Computed values

Formula; Symmetry; Functional; Result; lab value
Ca2Mn2O5; Ima2; r2SCAN+U; calculated energy band gap 0.00 eV; -
Cd2SiTe4; I-42m; r2SCAN+rVV10; "density-of-states mass of conduction electrons 0.85 m_0; effective conduction band density of states (300 K) 2e+19 per cm³; energy separation between the two lowest conduction bands 0.55 eV; hole effective mass m_p* 0.72 m_0; m_h* (DOS) 1.2 m_0; effective density of states at the valence band edge at 300 K 3.5e+19 per cm³"; -
Cu3In3Ta2S8; C2; r2SCAN+SOC; "spin splitting ΔE_VB 0.00 meV; magnitude of the conduction-band spin splitting 24 meV; conduction band spin splitting parameter α_c 0.22 eV Å"; -
K2AuBi; Cmcm; r2SCAN+rVV10; "stiffness matrix element C44 16.2 GPa; stiffness matrix element C55 6.8 GPa; stiffness matrix element C66 3.6 GPa"; -
NaSn2Cl5; Pnnm; r2SCAN+rVV10; "pressure derivative of the band gap -143 meV/GPa; calculated hydrostatic deformation potential of the gap (dE_g/dlnV) 2.54 eV; calculated rate of change of the minimum vertical gap with the natural logarithm of volume 2.54 eV; hydrostatic bulk modulus 17.7 GPa"; -
InVSbO6; C2/c; r2SCAN+U shifted to the HSE06 gap; "n(0) 2.12; optical dielectric constant 4.49; n(589 nm) 2.21; zero-frequency electronic birefringence Δn(0) 0.177; optical birefringence at 589 nm 0.234; Abbe number 10"; -
Ca6AgAu3; P2_1/m; DFT-r2SCAN; "Drude plasma energy ħΩ_p 2.48 eV; Fermi-surface rms average of v_F 3.17 ×10⁵ m/s; electrical resistivity times electron MFP 27.3 ×10⁻¹⁶ Ω m²; smallest intraband plasma frequency 2.27 eV; largest intraband plasma frequency 2.76 eV; resistivity scaling figure of merit ρλ for the best axis 22.0 ×10⁻¹⁶ Ω m²"; -
V2Rh9Al; P4/mmm; DFT-r2SCAN; "shortest V–Rh bond length 2.59 Å; closest Rh–Rh contact distance 2.65 Å; shortest Rh–Al bond length 2.67 Å"; -
SrHfCl6; R-3; r2SCAN+rVV10; energy offset between the first and second valence bands 0.00 eV; -
FeIr4Zn2Sn; P4/mmm; DFT-r2SCAN; "stiffness matrix element C11 382 GPa; stiffness matrix element C12 133 GPa; stiffness matrix element C13 189 GPa; stiffness matrix element C33 332 GPa; stiffness matrix element C44 126 GPa; stiffness matrix element C66 64.1 GPa"; -
Li2Sr4Si4ON8; P4/mnc; DFT-r2SCAN; "ab-plane effective electron mass 0.53 m_0; m_e*[001] 1.3 m_0"; -
Sc2MnZn; P4/mmm; DFT-r2SCAN; "volume magnetization μ_0M 0.44 T; degree of spin polarisation at the Fermi energy -34 %"; -
EuMn7O12; Im-3; r2SCAN+U; net magnetic moment μ 1.70 μ_B/atom; -
Ca3NS; C2/c; DFT-r2SCAN; "V_zz at the N nucleus 0.61 ×10²¹ V/m²; asymmetry parameter of the electric field gradient at N 0.70; magnitude of e²qQ/h at the N site 0.301 MHz; highest N NQR frequency 0.278 MHz"; -
LaNiIn3; I4mm; DFT-r2SCAN; "n(La 5d) per atom summed over filled states 2.1; centroid of the occupied La 5d PDOS (E_F = 0) -1.91 eV; n(La 4f) per atom summed over filled states 0.1; centroid of the occupied La 4f PDOS (E_F = 0) -1.27 eV; n(Ni 3d) per atom summed over filled states 8.9; centroid of the occupied Ni 3d PDOS (E_F = 0) -1.51 eV"; -
Cs3Mg2Cl7; I4/mmm; r2SCAN+rVV10; incompressibility 29 GPa; -
K2CoCl4F2; C2/m; r2SCAN+U; "V_zz at the F nucleus 17.5 ×10²¹ V/m²; asymmetry parameter of the electric field gradient at F 0.27"; -
platinum pyrophosphate; P-1; r2SCAN+SOC; "spin splitting ΔE_VB 0.00 meV; valence-band spin-splitting strength α_v 0.00 eV Å; magnitude of the conduction-band spin splitting 0.00 meV; conduction band spin splitting parameter α_c 0.00 eV Å"; -
AgBi6O4(AsO4)4; P-1; DFT-HSE06; calculated energy band gap 1.89 eV; -
Rb3PuF6; C2; r2SCAN+U; net magnetic moment μ 0.50 μ_B/atom; -
Ba3Rh4In4; I-43m; DFT-r2SCAN; "interband ε_2 at 0.5 eV 58; interband ε_2 at 0.75 eV 31; interband ε_2 at 1 eV 20; interband ε_2 at 1.25 eV 23; interband ε_2 at 1.5 eV 21; interband ε_2 at 2 eV 11"; -
HfNbPt4; C2/m; DFT-r2SCAN; average interband ε₂ between 800 and 2500 nm 15; -
C12H13IN2O4; P2_1; r2SCAN+rVV10; energy offset between the first and second valence bands 0.00 eV; -
CrGeON; P4/nmm; r2SCAN+rVV10; "N_3d(E_F) of Cr in states/(eV·Cr atom) 0.42; N_4s(E_F) of Ge in states/(eV·Ge atom) 0.023; N_4p(E_F) of Ge in states/(eV·Ge atom) 0.009; N_2p(E_F) of O in states/(eV·O atom) 0.014; N_2p(E_F) of N in states/(eV·N atom) 0.16"; -
Rb2SnTe2S; P-1; r2SCAN+rVV10; E_f -0.92 eV atom⁻¹; -
Ag2MgSnSe4; I-4; DFT-HSE06; "calculated min. direct gap 1.31 eV; calculated band gap including spin-orbit coupling 1.25 eV; calculated lowest direct energy gap with spin–orbit effects 1.25 eV"; -
AgZnPO4; P21; r2SCAN shifted to the HSE06 gap; "b-axis refractive index at 589 nm 1.72; n (λ = 589 nm, E at 10° to c) 1.73; n(589 nm) at 11° from the a axis 1.74"; -
Ca3CuAu6Ge4; Imm2; DFT-r2SCAN; "interband ε_2 at 3 eV 14; interband ε_2 at 5 eV 5.6"; -
zinc-blende copper(I) bromide; -; DFT-r2SCAN; incompressibility 50 GPa; bulk modulus 38.7 GPa
LaThTaN4; I4mm; DFT-r2SCAN; E_f -1.67 eV atom⁻¹; -
Ba2HfNbN4; P4mm; DFT-r2SCAN; "n(N 2p) per atom summed over filled states 4.3; centroid of the occupied N 2p PDOS (E_F = 0) -4.45 eV"; -
TlAgMnBr6; P312; r2SCAN+U+rVV10; "magnitude of e²qQ/h at the Mn site 3.79 MHz; highest Mn NQR frequency 1.14 MHz; V_zz at the Br nucleus 31.6 ×10²¹ V/m²; asymmetry parameter of the electric field gradient at Br 0.72; magnitude of e²qQ/h at the Br site 236 MHz; highest Br NQR frequency 128 MHz"; -